| Crystal | System | Theory | Remark | Result |
|---|---|---|---|---|
| clean 2×1-reconstructed Si(001) surface | band of the rock of SiH3 bonded to Ge (2 modes per cell) at the reacting site after the step SiH4(g) → SiH3* + H* (at neighbouring atoms of two dimers in one row (bare Si and bare Ge)), computational cell 2.4 nm² in area | r²SCAN+rVV10 | not checked against measurements; the product may have lower forms | IR intensity per cell from the dynamic dipole normal to the surface 0.7 km/mol |
| Si0.5Ge0.5(100) dimer row with OH on Si and H on Ge in every dimer, alternating side to side | band of the skeletal bend at Mo bonded to Cl and three O (one mode per cell) at the reacting site after the step O-H* + MoO2Cl2 → O-MoO2Cl* + HCl, computational cell 1.2 nm² in area | r²SCAN+rVV10 | not checked against measurements; one random arrangement of the alloy; the product may have lower forms | IR intensity per cell from the dynamic dipole normal to the surface 0.1 km/mol |
| Q³ α-cristobalite SiO2(101) surface (4.9 SiOH nm⁻²) | band of the O-H stretch of hydrogen-bonded OH bonded to Hf and Si (one mode per cell) at the reacting site before the step O-HfBr3* + H → O-HfBr2* + HBr (earlier: HfBr4 binds at O-H and loses Br as HBr), computational cell 1.6 nm² in area | r²SCAN+rVV10 | not checked against measurements | IR intensity per cell from the dynamic dipole normal to the surface 0.5 km/mol |
| hydroxylated monoclinic HfO2(-111), with 2.3 terminal OH and 2.3 bridging OH per nm² | band of the Mo-O stretch of O bonded to Mo (the lower in wavenumber of 2 such; one mode per cell) at the reacting site after the step O-H* + MoOCl4 → O-MoOCl3* + HCl, 1.3 nm² cell | r²SCAN+rVV10 | not checked against measurements; other bonds also changed, which the equation doesn't show; the product may have lower forms | IR intensity per cell from the dynamic dipole normal to the surface 19 km/mol |
| amorphous InGaZnO4 with 6.9 OH/nm² | band of the Mo-Cl stretch of Cl bonded to Mo (mixed with the In-O stretch of OH bonded to Ga and In; one mode per cell) at the reacting site before the step O-H* + O-MoO2Cl* → (O)2MoO2* + HCl (earlier: MoO2Cl2 binds at O-H and loses Cl as HCl), computational cell 1.2 nm² in area | GGA-PBEsol | not checked against measurements; one small patch, and a learned potential made the glass; less sure, as it couples to atoms that were held; rough, from few k-points | IR intensity per cell summed over both in-plane directions 13 km/mol |
| clean alpha-Al2O3 (0001) | band of the symmetric C-H stretch of CH3 bonded to Si (2 modes per cell) at the reacting site after the step SiMe2(NMe2)2 → SiMe2(NMe2)* + NMe2*, computational cell 1.4 nm² in area | GGA-PBEsol | not checked against measurements; other bonds also changed, which the equation doesn't show; the product may have lower forms; rough, from few k-points | IR intensity per cell summed over both in-plane directions 270 km/mol |
| β-Si3N4(10-10) (NH2: 4.5 nm⁻², NH: 4.5 nm⁻²) | band of the bend of NH bonded to two Si (5 modes per cell) at the reacting site before the step N-H* + HfCl4 → N-HfCl3* + HCl, computational cell 1.3 nm² in area | r²SCAN+rVV10 | not checked against measurements | IR intensity per cell from the dynamic dipole normal to the surface 2.4 km/mol |
| Mo(110) with 0.5 ML O in threefold hollows, (2×1) | band of the C-H stretch of CH3 bonded to N (the lower in wavenumber of 2 such; one mode per cell) at the reacting site after the step SiMe3(NMe2) → SiMe3* + NMe2*, computational cell 1.1 nm² in area | GGA-PBEsol | not checked against measurements; the product may have lower forms | IR intensity per cell from the dynamic dipole normal to the surface 3.0 km/mol |